Simulation summary

Compound; Space group; Case; Functional; Result
orthorhombic TaGa; Cmcm, #63; -; DFT-r2SCAN; net magnetic moment μ 0.00 μB per atom
monoclinic Sm2MgPtO6; P21/c, #14; -; DFT-r2SCAN; E_f -2.75 eV atom⁻¹
trirutile NiSb2O6; -; -; r2SCAN+U; bulk modulus 202 GPa
rhombohedral SrBiO3; R3, #146; -; perturbation theory (r2SCAN); high-frequency dielectric constant used as input to AMSET 4.6
orthorhombic Ti3GeC; Cmcm, #63; -; DFT-PBEsol; electron-phonon resistivity at 300 K 26.4 micro-ohm cm
hexagonal Ni3InGe2; P6/mmm, #191; compare: mixture; DFT (LDA); "LDA equilibrium volume 14.13 Å^3/atom; LDA formation energy -0.350 eV atom⁻¹"
monoclinic Na4Sr2MgSi2N6; C2/m, #12; -; DFT-r2SCAN; maximum directional lattice thermal conductivity at room temperature from the Boltzmann transport equation with r2SCAN 7.00 W/m·K
BaCdO2; Pnma; -; DFT-r2SCAN; "shear modulus 40 GPa; Young's modulus E 105 GPa"
LuFe4B; P6/mmm; (10-11) surface; DFT-r2SCAN; electron work function 3.70 eV
monoclinic La3Au8Al3; C2/m, #12; -; linear response in r2SCAN; electron-phonon mass enhancement parameter λ 0.51
orthorhombic BaPd2Ge; Pmmn, #59; -; r2SCAN+rVV10; "intraband plasma frequency for a-axis polarisation 4.56 eV; plasma frequency ωp along b 4.71 eV; plasma frequency ωp along c 0.99 eV; largest principal value of the plasma frequency tensor 4.71 eV"
ScV2Al4; I4/mmm; -; DFT-r2SCAN; E_f -0.44 eV atom⁻¹
tetragonal ThOs2Ge2; I4/mmm, #139; -; DFT-r2SCAN; "bandwidth of hyperbolic dispersion 0.00 eV; CIELAB chroma 4; L* 70; colour coordinate a* -2; b* (yellowness/blueness) -4; lowest of the three principal plasma energies 3.31 eV"
tetragonal ordered Mg0.75Zn0.25Te; I-42m, #121; temperature: 300; Boltzmann equation in r2SCAN; "directionally averaged lattice thermal conductivity κL at room temperature from the r2SCAN phonon BTE 12.06 W/m·K; smallest principal value of the lattice thermal conductivity tensor at room temperature calculated with the r²SCAN functional 11.9 W/m·K; ratio of κL in the most conductive direction to that in the least conductive at room temperature (Boltzmann transport, r²SCAN) 1.02; mean relative spectral width of the phonon modes at room temperature from Boltzmann transport theory at the r²SCAN level 0.90 %; relative coherence contribution to the lattice thermal conductivity at room temperature (BTE, r2SCAN) 0.73 %"
rhombohedral YHfZr2N4; R3m, #160; -; a learned potential, at 300 K with vibrations, on a structure that the potential relaxed and DFT didn't; volume at room temperature from a machine-learned potential including vibrational effects 12.40 Å^3/atom
orthorhombic Rb2CrO4(102) surface; Pnma, #62; no spin; DFT-r2SCAN; surface formation energy 0.28 J m-2